compound; system; method; remark; ¹⁷O quadrupole coupling C_Q (eQV_zz/h) [MHz]
non-crystalline In–Ga–Zn oxide with [In]:[Ga]:[Zn] = 3:1:1; "O atom (bonded to 4 In; 3.54 Å from the defect) at an O vacancy (charge 0; the missing O was bonded to 4 In; nearest metals In at 1.8 Å, In at 2.1 Å, In at 2.4 Å, In at 2.6 Å and In at 3.8 Å)"; LAK on r2SCAN geometries; "such values missed their lab check; a learned potential made the glass"; -1.78